Simulation summary

MgZnTe2 [R3m], electrons in the conduction band / r2SCAN + spin-orbit coupling / Seebeck coefficient at 300 K and a carrier concentration of 1e+18 cm⁻³: -253 μV/K / Seebeck coefficient at 300 K and a carrier concentration of 1e+19 cm⁻³: -94 μV/K / Seebeck coefficient at 300 K and a carrier concentration of 1e+20 cm⁻³: -28 μV/K
bismuth pyrotitanate [C2/m], electrons in the conduction band / HSE06 + spin-orbit coupling / Seebeck coefficient at 300 K and a carrier concentration of 1e+18 cm⁻³: -475 μV/K / Seebeck coefficient at 300 K and a carrier concentration of 1e+19 cm⁻³: -280 μV/K / Seebeck coefficient at 300 K and a carrier concentration of 1e+20 cm⁻³: -113 μV/K / Seebeck coefficient at 300 K and a carrier concentration of 1e+21 cm⁻³: -46 μV/K
NaLi3Si6 [Pnma], electrons in the conduction band / HSE06 + spin-orbit coupling / Seebeck coefficient at 300 K and a carrier concentration of 1e+18 cm⁻³: -588 μV/K / Seebeck coefficient at 300 K and a carrier concentration of 1e+19 cm⁻³: -391 μV/K / Seebeck coefficient at 300 K and a carrier concentration of 1e+20 cm⁻³: -198 μV/K / Seebeck coefficient at 300 K and a carrier concentration of 1e+21 cm⁻³: -42 μV/K
BaSnO2 [P2_1/c], electrons in the conduction band / r2SCAN + spin-orbit coupling / Seebeck coefficient at 300 K and a carrier concentration of 1e+18 cm⁻³: -466 μV/K / Seebeck coefficient at 300 K and a carrier concentration of 1e+19 cm⁻³: -272 μV/K / Seebeck coefficient at 300 K and a carrier concentration of 1e+20 cm⁻³: -112 μV/K / Seebeck coefficient at 300 K and a carrier concentration of 1e+21 cm⁻³: -31 μV/K